Computed values

- YIr₂Al (space group R3̄m): r2SCAN density 12.02 g/cm³, atomization energy per atom 6.48 eV/atom, Fermi-level density of states 0.446 per eV per atom
- SrGa (space group Pm3̄m): r2SCAN hyperbolic window width ΔE 0.00 eV, chroma √(a*² + b*²) 9, lightness L* 80, a* 7, color coordinate b* -6, fraction of incident solar radiation absorbed by a flat surface 33 %
- CuCd (space group Pm-3m): PBEsol Allen–Dynes logarithmic average frequency 8.4 meV, product λ⟨ω²⟩ of EPC constant and mean square phonon frequency 46 meV²
- HfTiN₂ (space group R3̄m): time-dependent LDA main EELS peak energy (TDDFT) 23.6 eV
- PdP₈ (space group C2/m): r2SCAN+rVV10 average volume per atom 19.2 Å3/atom
- Rh₇Bi₄S₄ (space group C2/m): r2SCAN RMS Fermi velocity vF,rms 2.53 10⁵ m/s, intermediate-to-minimum plasma frequency ratio 1.2
- MgPtSi (space group F4̄3m): r2SCAN density 7.89 g/cm³, atomization energy per atom 4.66 eV/atom, Fermi-level density of states 0.427 per eV per atom
- CsHBrCl (space group Ima2): HSE06 theoretical min. direct gap 5.86 eV